DFT results

We ran DFT-r2SCAN on a Zn atom (with a share of the trapped electrons; neighbours O at 1.98, 2.03 and 2.08 Å; nearest metal Zn at 2.49 Å; 2.49 Å from the defect) at interstitial H (charge -1; as a hydroxyl; nearest metals Zn at 2.2 Å, Zn at 2.4 Å, Zn at 2.5 Å, Zn at 2.5 Å and Zn at 2.6 Å) in a-InZnO (In:Zn = 1:3) (remark: a learned potential made the glass; it may ionize in a larger cell; metals trap two of the electrons, and in HSE06 such forms are almost never as stable as charge +1) and found that its increase in s-electron count within the atomic sphere relative to the same atom without the defect is 0.08. When the reaction AlH3(N(CH3)3)* → AlH2(N(CH3)3)* + H* on Al/Rh-terminated RhAl(110) precovered with 15.8 Rh per nm² (1.01 nm² cell) is calculated with harmonic transition-state theory on r2SCAN+rVV10//rev-vdW-DF2 (remark: the same calculation in rev-vdW-DF2 missed its lab check on clean surfaces' barriers; an adsorbed state may be short-lived; it may split as it lands; may be too fast, as any rise to the separated fragments isn't counted), the log10(k_f/s⁻¹) at 200 °C is 12.9, the log10(k_f/s⁻¹) at 300 °C is 12.9 and the log10(k_f/s⁻¹) at 400 °C is 12.9. When an O vacancy with added 2 H near the interface of HfO2 on Ge(001) (0.4 Å into the amorphous HfO2 from interface 1, the upper (001) face of Ge against HfO2) is calculated with HISS (remark: one site in one model; one charge is only metastable; the passivant doesn't stay bonded at the defect; an unsure charge correction; the same calculation in HSE06 missed its lab check), the thermodynamic transition level ε(+3/+2) relative to the Ge valence band maximum is -0.30 eV. When HI adsorbed on Si/Ti-terminated Ti5Si3(0001) is calculated with rev-vdW-DF2 (remark: this method missed its lab check; the program warned about an electronic state; some starts fell apart, so it may be short-lived), the surface binding energy of the adsorbate, E_b (negative if bound) is -0.86 eV. When the etch step (*Si)GeCl3 + *Si-Cl → *Si-*Si + GeCl4(g), where the two that stay were already bonded before the step (GeCl4 leaving, with a neighbour's Cl; once the site has reacted with 2 HCl) on Si0.5Ge0.5(100)-(2×1):Cl (one Cl per dimer atom) (at the Ge atom initially coordinated to three Cl at 2.15, 2.16 and 2.16 Å and one Si at 2.45 Å, breaking the 2.45 Å bond, 1.22 nm² supercell) is calculated with r2SCAN+rVV10 (remark: includes the strain of a crowded layer; its k-points omit Γ, so the gap may be too wide; may include the relief of strain in an etched pit; one random arrangement of the alloy), the highest occupied energy level of the slab relative to vacuum after the reaction step and removal of any gaseous product is -6.29 eV and the lowest unoccupied eigenvalue of the reacted slab, referenced to the vacuum level, with no gas-phase products present is -5.24 eV. When the gallium–oxygen complex (Ga_In–O_i) in cubic indium(III) oxide (minimum-energy configuration at every charge state) is calculated with DFT-HSE06 (remark: not checked against measurements), the Ω_rel at q = 0 is -0.2 Å³, the min. slope of formation energy vs. (001) biaxial tensile strain across orientational variants of the defect, charge 0 is -16 meV/%, the maximum dE_f/dε over defect orientations for biaxial tensile strain in the (001) plane, charge state 0 is 32 meV/%, the strain derivative of the defect formation energy for uniaxial stress along [110] (tensile strain positive), charge state 0, minimum over defect orientations is -38 meV/% and the strain derivative of the defect formation energy for uniaxial stress along [110] (tensile strain positive), charge state 0, maximum over defect orientations is 29 meV/%. We ran r2SCAN+rVV10 on rev-vdW-DF2 geometries on an ordered monolayer of the phosphonic acid C6H7O3P (R-PO(OH)2 → RPO3* + H2, R = phenyl) on Ni(111) (clean surface) (coverage 3.21 molecules nm⁻², 1 per surface cell) (remark: not checked against measurements; uncertain by about 0.2 μB) and found that its spin moment of the ferromagnetic slab after coating minus that before is 0.3 μB per molecule. We ran DD-PBE0 on HSE06 geometries on the cadmium–fluorine complex (Cd_Ga–F_i) in alpha-gallium nitride (charge -1, spin 1/2, about C1 symmetry, nucleus: Ga with 4 N at 1.93 to 1.95 Å, 4.54 Å from the atom with the most spin) (remark: the isotropic part lacks core polarization) and found that its A_iso(⁶⁹Ga) is 11.4 MHz and its ⁶⁹Ga anisotropic hyperfine parameter b (A∥ = a + 2b) is 4.70 MHz.